1. BaCaSn2O6 [Imm2]: PBEsol m_e* 0.33 m0
2. InGa2AlAs4 [Cm], +1.5% uniaxial strain along [001], other dimensions held: TASK m_e* 0.10 m0
3. Rb2TiCl4Br2 [Imm2]: PBEsol (remark: doubtful) m_e* 1.96 m0
4. YSc2Al2N5 [R-3m]: PBEsol m_e* 0.30 m0
5. Na4SeSO8 [F222], -3.6% uniaxial strain parallel to [100]: r²SCAN+D3(BJ) m_e* 0.65 m0
6. K2NaAsCl6 [Fm-3m], at p = 4 GPa: PBE m_e* 0.51 m0
7. CaPbZr2O6 [P4/mmm]: PBEsol m_e* 0.64 m0
8. Mo2S3Se [P3m1]: LDA m_e* 0.53 m0